According to MACE-MPA-0 (machine-learned potential), MnAl6Sn2 [P-62m, No. 189] has an enthalpy of formation of -0.01 eV atom⁻¹. According to BEEF-vdW, NaHS [P4/nmm] (remark: doubtful: it relaxed to a cell whose proportions differ from the given one's by over 8%) has an optical transition energy (median) of 7.811 eV.